crystal & symmetry & case & functional & result \\
\hline
NaHfOBr3 & Cmmm & - & r²SCAN & D_calc 4.67 g/cm3; cohesive energy per atom 4.48 eV/atom \\
Ca8Sb5O2I & I422 & - & r²SCAN & D_calc 3.87 g/cm3; energy relative to competing phases 148 meV per atom; cohesive energy per atom 3.86 eV/atom \\
Mo2N3 & P63/mcm & spin polarisation off & r2SCAN+rVV10 & D_calc 7.31 g/cm3; cohesive energy per atom 5.84 eV/atom; N(E_F) 0.045 per eV per atom \\
NaCuAl2S4 & Pmn21 & - & r²SCAN & D_calc 2.72 g/cm3; energy relative to competing phases 52 meV per atom; cohesive energy per atom 4.14 eV/atom \\
MgAl2GeN4 & Pc & - & r²SCAN & D_calc 3.90 g/cm3; energy relative to competing phases 15 meV per atom; cohesive energy per atom 5.16 eV/atom \\
Pd2Cu5Hg2 & Cmmm & - & r²SCAN & D_calc 11.77 g/cm3; energy relative to competing phases 51 meV per atom; cohesive energy per atom 3.23 eV/atom; N(E_F) 0.30 per eV per atom \\
AgBe2AlO4 & P-3m1 & - & r2SCAN+rVV10 & D_calc 5.12 g/cm3; energy relative to competing phases 14 meV per atom; cohesive energy per atom 5.87 eV/atom \\
NpHfC2 & R-3m & - & r²SCAN & D_calc 13.01 g/cm3; energy relative to competing phases 56 meV per atom; cohesive energy per atom 7.13 eV/atom; N(E_F) 0.39 per eV per atom \\